{"compound": "LaIrCu", "space_group": "C2/m", "system": "neutral H interstitial, 36-atom cell", "method": "HSE06", "mean density of states in a window of roughly ±0.4 eV centred on E_F [states/eV per atom]": 0.359}
{"compound": "Y2Pt3Cu", "space_group": "P6_3/mmc", "system": "tantalum dopant on an yttrium site, 1/12 substitution", "method": "PBEsol", "mean density of states in a window of roughly ±0.4 eV centred on E_F [states/eV per atom]": 0.503}
{"compound": "Cs2Li3GaO4", "space_group": "Ibam", "method": "HSE06", "a-axis lattice constant [Å]": 5.022, "unit-cell parameter b [Å]": 9.985, "cell parameter along the c axis [Å]": 11.90}
{"compound": "rock-salt lead polonide", "system": "neutral hydrogen at an interstitial site, 32-atom cell, Po-rich growth conditions", "method": "PBEsol", "formation energy [eV]": 1.54}
{"compound": "AgCu2TiS4", "space_group": "I-42m", "system": "Cl substituting for S, 1 in 16", "method": "PBEsol", "ΔE_sub [eV]": -0.92}
{"compound": "UCo3", "space_group": "R-3m", "system": "Nb substituting for U (20-fold site), 11.1% Nb", "method": "r2SCAN+SOC", "mean density of states in a window of roughly ±0.4 eV centred on E_F [states/eV per atom]": 1.474}
{"compound": "Ba2SrCl6", "space_group": "P-62m", "system": "S substituting for Cl (12-fold site), 2.78% S", "method": "TASK", "M_tot per cell [μ_B]": 1, "maximum site-projected spin moment [μ_B]": 0.468}
{"compound": "BaLaNO", "space_group": "R3m", "system": "neutral lithium at an interstitial site, 28-atom host supercell", "method": "HSE06", "calculated largest spacing between adjacent energy levels near the Fermi level [eV]": 1.800, "calculated energy gap between occupied and unoccupied states [eV]": 0.000}